[HSEsol] YHfRu2 in P4/mmm, #123: density of states within about 0.4 eV of the Fermi energy = 0.325 states/eV per atom
[vdW-DF3-opt1] Ba2AuSb in P4/mmm: density of states within about 0.2 eV of the Fermi energy = 0.343 states/eV per atom, average v_F = 4.950 10⁵ m/s